DFT results

Calculations on an O atom (in CO; bonded to C) of reacted CO (inserted into a surface Si-N bond) on a-Si₃N₄ carrying 4.3 F and 4.3 NH per square nanometre (at a coverage of 0.86/nm²) with r2SCAN ΔSCF on r2SCAN+rVV10 geometries (remark: not checked against measurements; one small patch, and a learned potential made the glass; the surface is metastable, as it has a lower form; other products may be lower) yield an O 1s core-electron binding energy shift (ΔCEBE) relative to O bound to C in an isolated CO molecule of -6.74 eV, a ΔBE_initial(O 1s) vs. O bonded to C in CO(g) of -3.49 eV and a final-state effect on the O 1s core-electron binding energy shift from O bonded to C in gaseous CO of -3.25 eV.

Calculations on an ordered monolayer of the carboxylic acid C7H6O2 (R-COOH → RCOO* + ½ H2, R = phenyl) on bare Pt(111) (3.75 molecules per nm², 1 per cell) with rev-vdW-DF2 yield an average number of bonds between adsorbate and surface, Nb of 2 per molecule and a mean bond length between adsorbate O and surface Pt of 2.12 angstrom.

With r2SCAN + one-dimensional multiphonon theory with HSE06 coupling, we obtain for an oxygen vacancy in θ-Al₂O₃ (on O bonded to 3 Al at 1.83 Å on average, magnetization 0 μB per cell at charge +2 and 1 μB per cell at charge +1) (remark: one charge is never the lowest (negative U); one vibration describes it poorly; the repulsion is overstated; such values missed their lab check badly, and real capture can be far faster) a direct nonradiative multiphonon hole capture cross section at T = 300 K, initial charge state +1 of 1.2e-22 cm².

With HSE06-D3//r2SCAN+rVV10, we obtain for Si(OEt)4 adsorbed on hydroxylated β-Ga2O3(010), with 5.8 terminal OH and 5.8 bridging OH per nm² (undissociated, 0.73 molecules/nm²) (remark: not checked against measurements) a binding energy to the surface (negative if bound) of -1.07 eV.

Calculations on a defect pair of a nitrogen self-interstitial and a boron dopant on a gallium site in α-GaN (charge +3, Cs symmetry, local vibrational mode: the highest of 13, shared by the defect's N and B) with RPBE at r2SCAN's lattice yield a wave number within the harmonic approximation of 1299 cm-1.

With HISS, we obtain for a near-interface O vacancy in a-SiO₂/β-Ga₂O₃(2̄01) (1.0 Å into the β-Ga2O3 from interface 1, at a site bonded to 3 Ga + 1 Si, Fermi level at the VBM of β-Ga2O3, against O2 molecules) (remark: one site in one model; not converged with the cell's size; not checked against measurements) a formation energy of the defect with charge q = +2 of -2.43 eV.

With PBEsol at r2SCAN's lattice, we obtain for a defect pair of a silicon dopant on an yttrium site and a silicon dopant on an yttrium site in C-type Y₂O₃ (charge +2, C1 symmetry, local vibrational mode: the highest of 8) (remark: its lab check passed, but had no case like this) a wave number within the harmonic approximation of 820 cm-1.

Calculations on the band of the Si-O stretch of OH bonded to Si and Zr (one mode per cell) at the reacting site after the step Zr-O-H* + Hf(NMe2)4 → Zr-O-Hf(NMe2)3* + HNMe2 (earlier: ZrCl4 binds at O-H and loses Cl as HCl, then H2O replaces the grafted group's Cl with OH, releasing HCl (three times)) on α-cristobalite SiO₂(101) with a single-silanol density of 4.9 nm⁻² (1.6 nm² supercell) with r2SCAN+rVV10 (remark: the product may have lower forms) yield an avg. bond length (stretching bonds) of 1.662 angstrom and a Cartesian force constant of the bonded pair projected onto the bond axis of 20.5 eV/Å².

Calculations on the reaction HfH(NH2)F* → HfH(NH2)* + F* on Hf/N-terminated HfN(100) with r2SCAN+rVV10//rev-vdW-DF2 (remark: the same calculation in rev-vdW-DF2 missed its lab check) yield a forward barrier Ea,fwd, referenced to the adsorbed reactant of 1.11 eV.

With DFT-HSE06, we obtain for a defect pair of an aluminum vacancy and a scandium dopant on an aluminum site in wurtzite AlN (net magnetization 2 μB (q = +1), 3 μB (q = 0), metastable geometry for q = 0) (remark: the spin is unsure; may be a broken-symmetry spin state; the pair isn't bound at some charges; such values missed their lab check) a reorganisation energy λ for q = +1, starting at the q = 0 equilibrium geometry of 0.51 eV, a mean number of phonons emitted (Huang–Rhys factor) on relaxing in charge state +1 from the charge 0 geometry of 9.4, an effective vibrational energy ħΩ of the charge +1 state along the +1/0 configuration coordinate of 40 meV, a reorganisation energy λ for q = 0, starting at the q = +1 equilibrium geometry of 0.46 eV, a mean number of phonons emitted (Huang–Rhys factor) on relaxing in charge state 0 from the charge +1 geometry of 8.6 and an effective vibrational energy ħΩ of the charge 0 state along the +1/0 configuration coordinate of 38 meV.

With r2SCAN+rVV10, we obtain for a shorted capacitor of wurtzite AlN (0001) between Pt(111) electrodes (8 cation planes thick, fcc Pt strained to fit the film, abrupt single-domain model, with 1/3 N added for each outermost cation at its top interface, polarized toward the top interface, at the interface that the polarization points toward) (remark: not checked against measurements; an electrode reconstructed) a 2D density of N(film)···Pt(electrode) close contacts of 12.0 per nm², a length of the shortest contact between nitrogen in the film and platinum in the electrode of 1.96 angstrom, a mean interfacial bond length between film N and electrode Pt of 1.97 angstrom, a 2D density of Al(film)···Pt(electrode) close contacts of 8.0 per nm², a length of the shortest contact between aluminum in the film and platinum in the electrode of 2.52 angstrom and a mean interfacial bond length between film Al and electrode Pt of 2.52 angstrom.

Calculations on an O atom (bonded to 2 Ga and 1 Zn; 3.58 Å from the defect) at interstitial H (charge +1; as a hydroxyl; nearest metals Zn at 2.3 Å, In at 2.4 Å, Ga at 2.6 Å, In at 2.6 Å and Ga at 2.8 Å) in amorphous InGaZnO_x (In/Ga/Zn molar ratio 1/2/1) with LAK on r2SCAN geometries (remark: such values missed their lab check; a learned potential made the glass) yield a ¹⁷O C_Q of 5.56 MHz.

With r2SCAN on r2SCAN+rVV10 geometries, we obtain for an F atom (bonded to Si; accepting an H bond from O) of intact adsorbed SiF2 on a-HfO₂ (6.7 OH/nm²) (at a coverage of 0.84/nm²) (remark: one small patch, and a learned potential made the glass) an atoms-in-molecules (AIM) charge on F in the ground state of -0.87 e, a final-state Bader charge of F, including the core-hole charge of -0.05 e and a Bader electron gain ΔN of the adsorbate in response to core ionization (overestimates the transferred charge) of 0.11.

Calculations on the surface reaction CH₃OH_ads → CH₃O_ads + H_ads on Mo(321) with 2.7 × 10¹⁴ cm⁻² of preadsorbed CH₂CHCH₂ (1.11 nm² surface supercell) with harmonic transition-state theory on rev-vdW-DF2 (remark: this method missed its lab check on clean surfaces' barriers; the layer rearranges into a higher form than its reference, and a lower one may exist) yield a log10(k_rev/s⁻¹) at 300 °C, per site at unit coverages of -3.5.

With harmonic transition-state theory on RPBE//rev-vdW-DF2, we obtain for cleavage of chlorine from surface-bound SiCl₃I, with SiCl₂I and Cl both staying adsorbed, on Mo₅Si₃(110) terminated by silicon (remark: DFT didn't follow the whole path) a log10(k_rev/s⁻¹) at 300 °C, per site at unit coverages of 4.6 and a log₁₀ of the surface reaction probability per collision from the gas phase at 300 °C of -10.5.

With HSE06 ΔSCF, we obtain for an O atom (bonded to 1 Al at 1.88 Å and 2 Ge at 1.91 to 1.92 Å; 4.2 Å from the defect's centre; 0.6 Å into the amorphous Al2O3 from the interface) at a Ge dangling bond (backed by three Ge) with N in place of the Ge (charge -1; spin moment 1 μB; 1.2 Å into the Ge from the interface) in a stack of Al₂O₃-covered Ge(001) (remark: atoms' shifts narrowly missed their lab check; one small model of the interface; the mean of any spin-split line) an EB − ⟨EB⟩ for O 1s (average taken inside the amorphous Al₂O₃ without the defect) of 0.37 eV.

Calculations on Au on Si's site next to interstitial Li in diamond cubic Si [Fd-3m] (net spin 2 μB at charge 0 and 1 μB at charge -1) with DD-r2SCAN (remark: the spin is unsure; such values missed their lab check) yield a FWHM at 0 K of the luminescence from hole capture by a centre of charge -1 of 0.10 eV.

With r2SCAN+rVV10//rev-vdW-DF2, we obtain for RhCl3 adsorbed on Rh(111) precovered with 11.9 H per nm² (1.01 nm² cell) (remark: the same calculation in rev-vdW-DF2 missed its lab check on clean surfaces; an adsorbed state may be short-lived; it may split as it lands; the slab's lower magnetic state isn't used) an adsorption energy relative to that on the clean surface (positive = destabilized) of 1.26 eV.

Calculations on an O atom (bonded to 2 In and 1 Ga; 3.07 Å from the defect) at an O vacancy (charge +2; the missing O was bonded to 3 In and 1 Zn; nearest metals In at 2.3 Å, In at 2.3 Å, Zn at 2.5 Å, In at 2.5 Å and Ga at 3.4 Å) in amorphous InGaZnO_x (In/Ga/Zn molar ratio 3/2/1) with DFT-r2SCAN (remark: such values missed their lab check; a learned potential made the glass; includes a lasting rearrangement of the glass) yield a ¹⁷O C_Q of 5.09 MHz and a quadrupole asymmetry parameter η of 0.26.

With DFT-r2SCAN, we obtain for an O atom (bonded to 1 In and 3 Zn; 2.31 Å from the defect) at an O vacancy (charge 0; the missing O was bonded to 1 Ga and 3 Zn; nearest metals Zn at 1.2 Å, Ga at 1.9 Å, Zn at 2.3 Å, Zn at 2.6 Å and Zn at 3.6 Å) in amorphous InGaZnO_x (In/Ga/Zn molar ratio 2/1/2) (remark: not checked against measurements; a learned potential made the glass; with the core hole its sign may differ) an initial-state ΔBE(O 1s) vs. the O mean in the defect-free film of 0.12 eV and a defect-induced initial-state shift in the O 1s binding energy of the same atom of 0.31 eV.

Calculations on atomic C on the W(100) surface (1.2 C atoms/nm², most stable site) with BEEF-vdW on rescaled rev-vdW-DF2 geometries (remark: the same calculation in rev-vdW-DF2 missed its lab check on pure metals) yield an adsorption energy E_ads of C referenced to CH₄(g) − 2 H₂(g) (negative when exothermic) of -0.18 eV.

Calculations on an O atom (bonded to 1 Si at 1.62 Å and 1 Sb at 2.02 Å with an angle of 151°; bonded to the added Sb; at the Si0.75Ge0.25/SiO2 interface at the channel's upper face) at a Si dangling bond (backed by one Ge, one O and one Si) with Sb in place of the Si (charge 0; 0.3 Å into the Si0.75Ge0.25 from the Si0.75Ge0.25/SiO2 interface at the channel's upper face) in a stack of HfO2/SiO2 on Si0.75Ge0.25(001) strained to Si with DFT-HSE06 (remark: one small model of the interface; the alloy is an ordered stand-in) yield a q_IAO(O) in the ground state of -0.92 e.

Calculations on substitutional Ga on the W site in amorphous Ta₄₀W₃₅Si₂₅ (average over sites) with DFT-r2SCAN (remark: not checked against measurements; a learned potential made the glass; only 1 site gave a value; sites were chosen for an easy hop of the host's atom) yield a solute–vacancy binding energy for an adjacent W vacancy (positive = attraction) of 0.18 eV, a vacancy-mediated migration barrier into an adjacent W vacancy of 1.82 eV and a vacancy-hop activation energy relative to W self-diffusion (migration barrier difference minus binding energy) of -1.13 eV.

With DFT-r2SCAN, we obtain for NiGe (nickel germanide) [Pnma] (MnP-type phase, lattice parameters b < a < c, shear deformation in the (010)[100] system with relaxation of the other stresses) a d(Ni–Ge) of the most stretched bond at shear strain γ = 0% of 2.444 angstrom, a d(Ni–Ge) of the most stretched bond at shear strain γ = 1.4% of 2.461 angstrom, a d(Ni–Ge) of the most stretched bond at shear strain γ = 3.5% of 2.489 angstrom, a d(Ni–Ge) of the most stretched bond at shear strain γ = 7% of 2.541 angstrom, a d(Ni–Ge) of the most stretched bond at shear strain γ = 10.5% of 2.600 angstrom and a d(Ni–Ge) of the most stretched bond at shear strain γ = 14% of 2.669 angstrom.

With r2SCAN+rVV10 on rescaled rev-vdW-DF2 geometries, we obtain for Co/Si-terminated CoSi(100) with one Co atom 3.0 Å below the surface replaced by Zr (remark: the same calculation in rev-vdW-DF2 missed its lab check on pure metals; the slab may have a lower magnetic state; the clean slab may be magnetic) a substitution energy ΔE_sub (Zr source: solid Zr, Co sink: bulk ferromagnetic Co) of 1.80 eV.

With r2SCAN+rVV10, we obtain for a C atom (bonded to H, 2 C and Hf; one of 5 alike) of intact adsorbed HfCp(NMe2)3 on adsorbate-free Pd (111) facet (at a coverage of 0.95/nm²) a C-H bond distance of 1.08 angstrom, a shortest C–C bond of 1.41 angstrom, a maximum C–C bond length of 1.42 angstrom, a C-Hf bond distance of 2.58 angstrom and a vertical distance above the highest heavy atom of the adsorbate-free surface of 5.1 angstrom.

Calculations on the reaction H₂O + Sn(OH)₃(OSnF₂(OH)) → SnF₂(OH)₂ + Sn(OH)₄ in aqueous solution (undissociated solutes at 1 mol L⁻¹ in pure water, no explicit solvent molecules) with r2SCAN-D4/SMD//B3LYP-D4 (remark: checked against only a few measurements) yield a free energy of reaction ΔGr (T = 25 °C) of -12.8 kJ mol⁻¹.

With r2SCAN on HSE06 geometries, we obtain for a defect pair of a nitrogen dopant on an oxygen site and a nitrogen dopant on an oxygen site in ZrSiO₄ [I4₁/amd] (charge +1, spin 1/2, about C1 symmetry, nucleus: Zr with 7 O at 2.10 to 2.29 Å and 1 N at 2.43 Å, 3.3 Å from the atom with the most spin) (remark: a lower, rearranged state exists; the isotropic part lacks core polarization; in a test radical the isotropic part was over 25% off the all-electron value) a ⁹¹Zr anisotropic hyperfine coupling constant b (A∥ = a + 2b) of -5.62 MHz.

With DFT-r2SCAN, we obtain for substitutional Mn on the Al sublattice at the Σ9 (221)/[11̄0] STGB in CsCl-type NiAl (solute on the roomiest Al site, 0.74 nm² of boundary per solute atom) (remark: not checked against measurements) a solute segregation energy, referenced to a substitutional site in bulk NiAl (negative values favour segregation) of 0.06 eV.

With DFT-r2SCAN, we obtain for Mo₃Si (molybdenum silicide) [Pm3̄n] a mean net atomic charge of Mo from Bader (QTAIM) analysis of 0.21 e and a mean net atomic charge of Si from Bader (QTAIM) analysis of -0.62 e.

Calculations on the product-side complex in the gas-phase protolytic ligand exchange TaH₃I₂ + H₂ → TaH₄I + HI (spin multiplicity 1) with ωB97M-V//ωB97X-D3(BJ) (remark: not checked against measurements) yield a H_rel (298 K, separated reactants as zero) of 130.7 kJ mol⁻¹.

With DFT-HSE06, we obtain for interstitial H near the interface of Si3N4 on Si(111) (0.6 Å into the amorphous Si3N4 from interface 1, bonded to 1 N at charge +1, bonded to 1 Si at charge -1) (remark: one site in one model; a metastable level; its rebonding leaves an atom further out short of a bond; this method missed its lab check) a (0/-1) charge transition level above the Si VBM of 0.62 eV, an energy from the 0/-1 defect level up to the conduction band minimum of silicon of 0.50 eV, a (0/-1) charge transition level above the VBM of amorphous Si₃N₄ of 2.11 eV and a thermodynamic transition level (0/-1), energy below the conduction band minimum of amorphous Si₃N₄ of 2.33 eV.